orthorhombic N6H15Ta2Cl7 [Cmcm] was studied in r2SCAN+rVV10, where its mean Bader charge (Ta) equals 2.73 e, its mean Bader charge (N) equals -1.28 e, its mean Bader charge (H) equals 0.47 e and its mean Bader charge (Cl) equals -0.69 e.
monoclinic In2Mg4Ba3 [C2/m] was studied in DFT (r2SCAN), where its interband ε2 (0.5 eV) equals 51, its interband ε2 (0.75 eV) equals 41, its interband ε2 (1 eV) equals 36, its interband ε2 (1.25 eV) equals 26, its interband ε2 (1.5 eV) equals 18 and its interband ε2 (2 eV) equals 11.
Within r2SCAN+U, rhombohedral Co2PbSbO6 [R3] is found to have an electrons per atom (filled shells, Sb 5s) of 0.7, a band centre from the valence band top (filled shells, Sb 5s) of -8.26 eV, an electrons per atom (filled shells, Sb 5p) of 1.1, a band centre from the valence band top (filled shells, Sb 5p) of -5.15 eV, an electrons per atom (filled shells, O 2p) of 5.0 and a band centre from the valence band top (filled shells, O 2p) of -3.23 eV.
VGe [P213] was studied in DFT (r2SCAN), where its states at the Fermi level equals 0.46 per eV per atom.
Within hybrid DFT (HSE06), Rb2Sn3Br8 [C2/m] is found to have a calculated band gap of 3.27 eV.
Within DFT (r2SCAN), monoclinic Ga3Mn4Y2C3 [C2] is found to have a calculated band gap of 0.00 eV.
monoclinic ZnRh6Co [C2/m] was studied in DFT (r2SCAN), where its mean Bader charge (Co) equals 0.47 e, its mean Bader charge (Rh) equals -0.16 e and its mean Bader charge (Zn) equals 0.49 e.
rhombohedral Pt9La2Ca [R-3m] was studied in DFT (r2SCAN), where its states at the Fermi level equals 0.72 per eV per atom.
tetragonal Pt2NiFe [P4/mmm] was studied in DFT (r2SCAN), where its mean Bader basin volume (Fe) equals 9.9 Å³, its mean Bader basin volume (Ni) equals 10.2 Å³ and its mean Bader basin volume (Pt) equals 17.0 Å³.
Ba3Al2ThO8 [P-3m1] was studied in DFT (r2SCAN), where its electron mass (in the ab plane) equals 0.44 m_e and its electron mass (along c) equals 0.70 m_e.
triclinic C9H10AgClN6O4 [P-1] was studied in r2SCAN+rVV10, where its mean electron effective mass equals 8.60 m_e.
tetragonal Mn6VGe [P4/mmm] was studied in DFT (r2SCAN), where its volume equals 14.4 Å³/atom.
orthorhombic U3O7F [Amm2] was studied in hybrid DFT (HSE06), where its sizes of the largest moments within atomic spheres (U) equals 0.87 μB.
Within DFT (r2SCAN), cubic FeMn2Si [F-43m] (remark: metallic, and in good metals electrons carry most of the heat) is found to have a bulk over shear modulus of 1.36, a longitudinal sound speed of 6.15 km/s, a transverse sound speed of 3.75 km/s, a mean sound speed of 4.14 km/s, a Debye temperature of 549 K and a minimum lattice thermal conductivity of 1.5 W/(m K).
hexagonal Mo3KS3 [P63/m] was studied in r2SCAN+rVV10, where its mean Bader basin volume (K) equals 20.3 Å³, its mean Bader basin volume (Mo) equals 14.0 Å³ and its mean Bader basin volume (S) equals 27.5 Å³.
NaNpCl5 [C2/c] was studied in r2SCAN+rVV10, where its nearest neighbours (Np–Cl) equals 2.55 Å and its nearest neighbours (Na–Cl) equals 2.74 Å.